Computed values

With G₀W₀@r²SCAN (with r²SCAN's spin-orbit coupling added), we obtain for LiTlSe2 in I-4m2 a computed lowest direct G₀W₀ quasiparticle gap including SOC of 1.24 eV and a computed direct QP gap minus fundamental QP gap (G_0W_0, SOC included) of 0.06 eV.
Calculations on InOBr in Pmmn with G₀W₀@r²SCAN (with r²SCAN's spin-orbit coupling added) yield a computed lowest direct G₀W₀ quasiparticle gap including SOC of 4.23 eV and a computed direct QP gap minus fundamental QP gap (G_0W_0, SOC included) of 0.13 eV.
With G₀W₀@r²SCAN (with r²SCAN's spin-orbit coupling added), we obtain for CaZnSn2P4 in I-4 a computed lowest direct G₀W₀ quasiparticle gap including SOC of 1.51 eV and a computed direct QP gap minus fundamental QP gap (G_0W_0, SOC included) of 0.00 eV.
With G₀W₀@r²SCAN (with r²SCAN's spin-orbit coupling added), we obtain for rhombohedral CsPbF3 a computed lowest direct G₀W₀ quasiparticle gap including SOC of 5.31 eV and a computed direct QP gap minus fundamental QP gap (G_0W_0, SOC included) of 0.00 eV.
With G₀W₀@r²SCAN (with r²SCAN's spin-orbit coupling added), we obtain for Na3As7 in R3m a computed lowest direct G₀W₀ quasiparticle gap including SOC of 0.96 eV and a computed direct QP gap minus fundamental QP gap (G_0W_0, SOC included) of 0.00 eV.
With G₀W₀@r²SCAN (with r²SCAN's spin-orbit coupling added), we obtain for Na6CdO4 in P4_2/nmc a computed lowest direct G₀W₀ quasiparticle gap including SOC of 3.65 eV and a computed direct QP gap minus fundamental QP gap (G_0W_0, SOC included) of 0.00 eV.
Calculations on LuAuO2 in R-3m with G₀W₀@r²SCAN (with r²SCAN's spin-orbit coupling added) yield a computed lowest direct G₀W₀ quasiparticle gap including SOC of 3.76 eV and a computed direct QP gap minus fundamental QP gap (G_0W_0, SOC included) of 0.00 eV.
With G₀W₀@r²SCAN (with r²SCAN's spin-orbit coupling added), we obtain for RbSbO2 in C2/c a computed lowest direct G₀W₀ quasiparticle gap including SOC of 4.16 eV and a computed direct QP gap minus fundamental QP gap (G_0W_0, SOC included) of 0.00 eV.
Calculations on Cs2I5Br in Cm with G₀W₀@r²SCAN (with r²SCAN's spin-orbit coupling added) yield a computed lowest direct G₀W₀ quasiparticle gap including SOC of 3.11 eV and a computed direct QP gap minus fundamental QP gap (G_0W_0, SOC included) of 0.02 eV.
Calculations on Tl4BaCl6 in P4/mmm with G₀W₀@r²SCAN (with r²SCAN's spin-orbit coupling added) yield a computed lowest direct G₀W₀ quasiparticle gap including SOC of 4.04 eV and a computed direct QP gap minus fundamental QP gap (G_0W_0, SOC included) of 0.00 eV.
Calculations on Cs2NaSbCl6 in R3m with G₀W₀@r²SCAN (with r²SCAN's spin-orbit coupling added) yield a computed lowest direct G₀W₀ quasiparticle gap including SOC of 5.98 eV and a computed direct QP gap minus fundamental QP gap (G_0W_0, SOC included) of 0.22 eV.
With G₀W₀@r²SCAN (with r²SCAN's spin-orbit coupling added), we obtain for Na2GeAs2 in Ibam a computed lowest direct G₀W₀ quasiparticle gap including SOC of 1.57 eV and a computed direct QP gap minus fundamental QP gap (G_0W_0, SOC included) of 0.27 eV.
With G₀W₀@r²SCAN (with r²SCAN's spin-orbit coupling added), we obtain for CaPbCl4 in P4/mmm a computed lowest direct G₀W₀ quasiparticle gap including SOC of 5.63 eV and a computed direct QP gap minus fundamental QP gap (G_0W_0, SOC included) of 0.80 eV.